Calculated properties

## amorphous HfO2 film surface with an areal OH density of 6.7/nm², reaction O-H* + HfCl4 → O-HfCl3* + HCl at a full inhibitor layer of imidazole (bound by imidazole + OH* → C3H3N2* + H2O; 3.3 per nm²), simulation cell cross-section 1.19 nm²
rev-vdW-DF2//r²SCAN+rVV10 results
remark: not checked against measurements; one patch of a glass that a learned potential made
E(adsorbed products) − E(separated reactants): -0.88 eV